* Mg2BrI3 [Pm], neutral I vacancy (site 3 of 3), 24-atom cell: r2SCAN+D3(BJ) mean outward shift of the defect site's first shell of neighbours -0.107 Å, largest shift of a host atom 0.202 Å